{"formula": "H₂O adsorbate on non-crystalline Al₂O₃ with an areal density of 7.2 OH groups per nm²", "case": "coverage 0.90 per nm², intact", "xc": "ωB97M-V//r2SCAN+rVV10", "remark": "not checked against measurements; one small patch, and a learned potential made the glass; the surface is metastable, as it has a lower form", "ΔE_ads (negative means binding) [eV]": -0.94}
{"formula": "W(CO)₆ on the (101) face of low-cristobalite SiO₂ bearing 4.9 single silanol groups per nm²", "case": "coverage 0.61 per nm², intact", "xc": "ωB97M-V//r2SCAN+rVV10", "remark": "the same calculation in r2SCAN+rVV10 missed its lab check", "ΔE_ads (negative means binding) [eV]": -0.59}
{"formula": "N₂ adsorption on NH₂- and H-covered Si(100)-2×1, one NH₂ and one H per dimer, all NH₂ on the same side of the row", "case": "coverage 0.85 per nm², intact", "xc": "rev-vdW-DF2//r2SCAN+rVV10", "remark": "not checked against measurements", "ΔE_ads (negative means binding) [eV]": -0.10}